With r2SCAN, we obtain for the SrLaAlTiO6 (211) surface (F-43m) a surface energy of 1.52 J/m2.
Calculations on the LiBTe2 (101) surface (I-42d) with r2SCAN yield a surface energy of 0.32 J/m2.
With r2SCAN+rVV10, we obtain for the In4Ge4O13F (111) surface (F-43m) a surface energy of 1.12 J/m2.
Calculations on the (100) facet of nickel germanide (Ni3Ge4) (C2/m) (ISPIN = 1) with r2SCAN yield a surface energy of 1.30 J/m2.
Calculations on the (110) facet of tantalum tungsten molybdenum boride (Ta5W2Mo2B2) (Cmmm) with r2SCAN yield a surface energy of 3.66 J/m2.
Calculations on the (110) facet of zinc oxide (ZnO) (F-43m) with r2SCAN yield a surface energy of 1.15 J/m2.
Calculations on the (100) facet of barium strontium bismuth fluoride (Ba6SrBi3F8) (Pbam) with r2SCAN+rVV10 yield a surface energy of 0.68 J/m2.
With r2SCAN, we obtain for the ordered Ga0.75Al0.25N (110) surface (I-42m) a surface energy of 2.16 J/m2.